Computed values

r2SCAN gives tetragonal Ti3MnPd4 (space group P4/mmm) an average volume per atom of 15 A^3/atom.
r2SCAN gives the cubic VMo (110) surface (space group Fd-3m) (12.9 Å film) an electronic density of states near the Fermi level (within about 0.2 eV) of 0.951 states/eV per atom.
r2SCAN predicts that tetragonal Ta8Pt (space group I4/mmm) has a calculated bandgap of 0.0 eV.
PBE0 predicts that tetragonal Tl2TiFCl4 (space group P4/mmm) (remark: doubtful) has a calculated largest energy gap near the Fermi level of 3.002 eV.